DFT-r2SCAN predicts that Pb substituting for Bi in a sheet of NiBi2F8 (1 in 6) (remark: not the ground state) has a total spin magnetic moment of the cell of 7 Bohr magnetons and a largest local magnetic moment (spin contribution) of 1.810 Bohr magnetons.

DFT-HSE06 gives La4Cd2Zn2Sb3PO4 (space group Fmm2) (remark: doubtful: it includes the strain energy of another functional's geometry) a La2CdZnSb2O2–La2CdZnP2O2 mixing energy (P-4m2 endmembers as reference) of 11.41 meV atom⁻¹.

DFT-r2SCAN gives a neutral Au-site vacancy in Y4AuGaO (space group P21/m) (supercell size: 28 atoms, reference: pure elements) a defect formation enthalpy ΔH_f of 3.2 eV.

DFT-r2SCAN predicts that silicon dioxide (space group Ibam) has a length of lattice vector a of 4.838 Å, a cell length b of 10.76 Å, a cell parameter along the c axis of 8.932 Å, a crystal density of 2.575 g/cc, a ⟨d_NN⟩ of 1.609 Å and a mean Si–neighbor distance (4 nearest neighbors) of 1.612 Å. In experiments on SiO2 (amorphous, fused quartz fiber), the density is 2.2 g/cm³.

DFT-HSE06 gives MgGaAlSe3Te (space group P1) a calculated band gap of 2.8 eV.

DFT-r2SCAN predicts that neutral Al on the As site (site 1 of 4) in Ga5AlAs4Sb2 (space group Pmm2) (24-atom host supercell) has a calculated largest energy gap near the Fermi level of 0.497 eV and a calculated E_LUMO − E_HOMO of 0.000 eV.

HISS predicts that a (101) thin film of V5W4Ru (roughly 9 Å in thickness, a {510} face of the cubic parent, outermost vanadium substituted with niobium) has a work function Φ of 3.7 eV.

DFT-r2SCAN predicts that a (001) slab of rock salt gallium(III) phosphide (12.7 Å thick film) has an average DOS within approximately ±0.2 eV of the Fermi level of 0.558 states/eV per atom.

r2SCAN+rVV10 gives CuPt2NiAl4 (space group Pmmm) (remark: doubtful: it includes the strain energy of another functional's geometry) a Pt3NiAl4–Cu3NiAl4 mixing energy (P4/mmm endmembers as reference) of -16.55 meV atom⁻¹.

DFT-HSE06 predicts that substitutional N on the O site (site 1 of 2) in LiGaMn2O6 (space group R3) (doped with 8.33% nitrogen) (remark: doubtful) has a calculated largest energy gap near the Fermi level of 2.020 eV, a calculated E_LUMO − E_HOMO of 2.020 eV, a total spin magnetic moment of the cell of 11 Bohr magnetons and a largest local magnetic moment (spin contribution) of 3.020 Bohr magnetons.

DFT-PBEsol predicts that Y2VAsO8 (space group I-4m2) has a volume of 13 Å^3/atom.

SG4 predicts that a (010) slab of Cs2LiSb (space group Cmcm) (8.7 Å thick film) has an ionization energy of 1.4 eV.

DFT-PBEsol predicts that a neutral Pd-site vacancy (12-fold site) in Pd6Cu2Ge (space group P-62m) (27-atom host supercell) has an average DOS within approximately ±0.4 eV of the Fermi level of 0.679 states/eV per atom.

DFT (LDA) predicts that a (110) slab of Ag4Zn5Al (space group P4/mmm) (5.9 Å thick film) (remark: doubtful) has an average DOS within approximately ±0.2 eV of the Fermi level of 0.351 states/eV per atom.

DFT-r2SCAN gives a neutral Y-site vacancy in Y2Pd3CuGa4 (space group P-4m2) (30-atom host supercell) an average DOS within approximately ±0.4 eV of the Fermi level of 0.526 states/eV per atom.

DFT-HSE06 predicts that a (101) slab of BaZnSe2 (space group P42/m) (8.5 Å thick film) has a ⟨d_NN⟩ of 2.605 Å, a distance between the top and bottom atomic planes of the slab of 6.785 Å and a shortest interatomic distance d_min of 2.306 Å.

DFT-PBEsol gives a (11-20) slab of Pb3Sn2Se2Te3 (space group R3m) (6.6 Å thick film) an ionization energy of 4.5 eV.

r2SCAN+D3(BJ) predicts that neutral Mo on the W site (site 2 of 2) in TaW2MoS8 (space group Cm) (24-atom host supercell) has an average DOS within approximately ±0.4 eV of the Fermi level of 0.237 states/eV per atom.

r2SCANh gives Ga6Al2As7Sb (space group Cm) a calculated band gap of 1.4 eV.

r2SCAN+rVV10 gives P substituting for Ge (site 1 of 2) in Ge3Si5 (space group I-42m) (1 in 12) a calculated largest energy gap near the Fermi level of 0.452 eV and a calculated E_LUMO − E_HOMO of 0.000 eV.

DFT-r2SCAN gives NiPd5InSn (space group Amm2) a crystal density of 11.00 g/cc, a ⟨d_NN⟩ of 2.755 Å, a length of lattice vector a of 4.521 Å, a cell length b of 5.648 Å, a cell parameter along the c axis of 9.750 Å and a mean Ni–neighbor distance (12 nearest neighbors) of 2.793 Å.

r2SCAN+rVV10 predicts that a (100) slab of PbClI (space group P4/nmm) (9.5 Å thick film) has a surface formation energy of 0.2 J/m^2.

MACE-MPA-0 (machine-learned potential) gives Pd3Ni5 (space group Cmmm) a Debye temperature from elastic constants of 395.6 K.

DFT-HSE06 predicts that substitutional Pb on the Sb site in a sheet of CoSb2O3Br2 (doped with 12.5% lead) (remark: not the ground state; doubtful) has a calculated largest energy gap near the Fermi level of 1.766 eV.